With transition-state theory on optB88-vdW//r²SCAN+rVV10 (no better than guessing on published processes), we obtain for the initial uptake of bis(ethylbenzene)molybdenum after the inhibitor bis(dimethylamino)dimethylsilane (100 Pa; a full layer wherever it stays) on bare W(110) against amorphous Si3N4 having 4.3 NH2 and 4.3 NH sites per nm² (precursor at 10 Pa) (remark: r2SCAN+rVV10 missed its lab check on sticking probabilities; first steps on ideal surfaces, not a film's selectivity; one patch of a glass that a learned potential made; the slab has a lower form; this approach missed its lab check on selectivity; uptake on Si3N4 is rough; uptake on W(110) is rough) a base-10 logarithm of the uptake rate on W(110) relative to Si3N4 at 150 °C of 5.2, a base-10 logarithm of the uptake rate on W(110) relative to Si3N4 at 250 °C of 4.2 and a base-10 logarithm of the uptake rate on W(110) relative to Si3N4 at 350 °C of 3.5.